First-principles data

Formula  Space group  Case  Functional  Calculated density [g/cc]  E_coh [eV atom⁻¹]
CaIn2P2  #187  no spin  r²SCAN  4.39  3.45